At the PBEsol on HSE06 geometries level, the (Si_{Hf} + Y_{Hf}) complex in baddeleyite-type hafnium dioxide (charge 0, spin 1/2, about C1 symmetry, nucleus: Hf with 7 O at 2.01 to 2.27 Å, 2.12 Å from the atom with the most spin) (remark: a lower, rearranged state exists) shows an atomic spin population (Voronoi partitioning) of -0.010 electrons.
At the HSE06 level, the (Te_{Si} + Te_{Si}) complex in diamond cubic elemental silicon (charge +1, spin 1/2, about C3v symmetry, nucleus: Si with 4 Si at 2.36 Å, 4.48 Å from the atom with the most spin, mean of 3 alike) (remark: probably depends on the cell's size) shows an atomic spin population (Voronoi partitioning) of 0.002 electrons and a site-projected net spin of s character (PAW sphere) of 0.002 electrons.
According to PBEsol on HSE06 geometries, H_{i} in alpha-germanium (at the measured lattice, charge 0, spin 1/2, about D3d symmetry, nucleus: Ge with 1 H at 1.68 Å and 3 Ge at 2.41 to 2.42 Å, with the most spin, mean of 2 alike) (remark: this charge is never the stable one; probably depends on the cell's size) has an atomic spin population (Voronoi partitioning) of 0.047 electrons.
According to HSE06, the (Y_{La} + V_{O}) complex in hexagonal lanthanum(III) oxide (charge -1, spin 1/2, on the O site with 6 La at a mean 2.73 Å, about C1 symmetry, nucleus: La with 7 O at 2.31 to 2.76 Å, 6.74 Å from the atom with the most spin) (remark: this charge is never the stable one; the defect's images may have set the spin's place) has an atomic spin population (Voronoi partitioning) of 0.005 electrons, an integrated d spin density inside the atomic PAW sphere of 0.003 electrons and a f-orbital spin population in the atom's PAW sphere of 0.002 electrons.
At the r2SCAN on HSE06 geometries level, a complex of vanadium at the silicon position and a silicon vacancy in 4H-carborundum (4H polytype, charge -2, spin 1/2, on the hexagonal site of Si and the quasi-cubic site of Si, about C1 symmetry, nucleus: Si with 4 C at 1.83 to 1.91 Å, 1.83 Å from the atom with the most spin, the lower in isotropic coupling's size of 2 such) (remark: the ground state is unsure) shows an atomic spin population (Voronoi partitioning) of 0.003 electrons.
According to r2SCAN on HSE06 geometries, the (Ga_{Hf} + W_{Hf}) complex in hafnium zirconate (HfZrO4) (Pc) (polar orthorhombic phase, Hf and Zr in alternate (001) planes, charge -1, spin 1, about C1 symmetry, nucleus: Hf with 7 O at 2.04 to 2.26 Å, 3.53 Å from the atom with the most spin) has an atomic spin population (Voronoi partitioning) of 0.004 electrons.
At the DD-PBE0 on HSE06 geometries level, the (Ga_{As} + N_{As}) complex in zincblende gallium monoarsenide (F-43m) (charge +1, spin 1/2, about C1 symmetry, nucleus: Ga with 1 N at 2.03 Å, 1 Ga at 2.46 Å and 2 As at 2.54 to 2.58 Å, 2.46 Å from the atom with the most spin) shows an atomic spin population (Voronoi partitioning) of 0.041 electrons.
According to PBEsol on HSE06 geometries, Hf on Al's site next to Y on Al's site in wurtzite AlN (P63mc) (charge 0, spin 1/2, about C1 symmetry, nucleus: Hf with 4 N at 2.02 to 2.10 Å, part of the defect and with the most spin) has an atomic spin population (Voronoi partitioning) of 0.276 electrons.
According to PBEsol on HSE06 geometries, H_{i} in zincblende indium monophosphide (F-43m) (charge 0, spin 1/2, about C3v symmetry, nucleus: In with 3 P at 2.58 Å, with the most spin) (remark: this charge is never the stable one) has an atomic spin population (Voronoi partitioning) of 0.310 electrons.
At the r2SCAN on HSE06 geometries level, Nb on Zr's site next to Si on Zr's site in monoclinic ZrO2 (P21/c) (charge 0, spin 1/2, about C1 symmetry, nucleus: Zr with 7 O at 2.03 to 2.36 Å, 3.5 Å from the atom with the most spin) shows an atomic spin population (Voronoi partitioning) of 0.005 electrons.